DFT results

With DLPNO-CCSD(T)/CBS//B3LYP-D4 plus ωB97M-V/SMD solvation, we obtain for NH₂OH + SiF₂(OH)(OSiH₃) → SiF₂(OH)(ONH₂) + SiH₃(OH) (in water) (1 mol dm⁻³ in pure water, undissociated forms, no explicit solvent) (remark: checked against only a few measurements) a Gibbs energy of reaction at 25 °C of 21.5 kJ/mol.
With PBE0-D3(BJ)/SMD//B3LYP-D4, we obtain for HCl + Si(OH)(OSiH₃)₃ → SiH₃(OH) + SiCl(OH)(OSiH₃)₂ (in water) (1 mol dm⁻³ in pure water, undissociated forms, no explicit solvent) (remark: checked against only a few measurements) a Gibbs energy of reaction at 25 °C of 13.2 kJ/mol.
Calculations on the solution-phase reaction H₃PO₄ + Ge(OH)₄ → H₂O + P(O)(OH)₂(OGe(OH)₃) with water as the solvent (1 mol dm⁻³ in pure water, undissociated forms, no explicit solvent) with ωB97M-V/C-PCM//B3LYP-D4 (remark: checked against only a few measurements) yield a Gibbs energy of reaction at 25 °C of 7.5 kJ/mol.
Calculations on the aqueous reaction HF + Si(OH)2(NHSiH3)(OP(O)(OH)2) → SiH3(NH2) + SiF(OH)2(OP(O)(OH)2) (1 mol dm⁻³ in pure water, undissociated forms, no explicit solvent) with LC-ωPBE-D3(BJ)/SMD//B3LYP-D4 (remark: checked against only a few measurements; the continuum hydrates HF too weakly) yield a Gibbs energy of reaction at 25 °C of -56.4 kJ/mol.
With r2SCAN-D4/SMD//B3LYP-D4, we obtain for the aqueous reaction H6F2O4Si4 (SMILES F[Si]1(F)O[SiH2]O[SiH2]O[SiH2]O1) + H2O → SiF2(OH)(OSiH2OSiH2OSiH2OH) (1 mol dm⁻³ in pure water, undissociated forms, no explicit solvent) (remark: checked against only a few measurements) a Gibbs energy of reaction at 25 °C of 23.1 kJ/mol.
Calculations on the aqueous reaction CH3C(O)OOH + SiH(OH)(PH2)(SiH3) → CH3COOH + Si(OH)2(PH2)(SiH3) (undissociated molecules at 1 mol/L in pure water, no explicit solvent) with PBE0-D3(BJ)/SMD//B3LYP-D4 (remark: checked against only a few measurements) yield a Gibbs energy of reaction at 25 °C of -430.6 kJ/mol.
Calculations on SiH₂F(GeH₃) + H₂O₂ → H₂O + SiHF(OH)(GeH₃) (in water) (1 mol dm⁻³ in pure water, undissociated forms, no explicit solvent) with LC-ωPBE-D3(BJ)/SMD//B3LYP-D4 (remark: checked against only a few measurements) yield a Gibbs energy of reaction at 25 °C of -440.0 kJ/mol.
Calculations on the aqueous reaction H2O2 + H16GeSi9 (SMILES [SiH2]1[SiH]2[SiH2][SiH]3[SiH2][SiH]1[SiH2][SiH]([SiH2]2)[GeH2]3) → H2O + H16GeOSi9 (SMILES [O]1[GeH2][SiH]2[SiH2][SiH]3[SiH2][SiH]1[SiH2][SiH]([SiH2]3)[SiH2]2) (1 mol dm⁻³ in pure water, undissociated forms, no explicit solvent) with PBE0-D3(BJ)/SMD//B3LYP-D4 (remark: checked against only a few measurements) yield a Gibbs energy of reaction at 25 °C of -371.4 kJ/mol.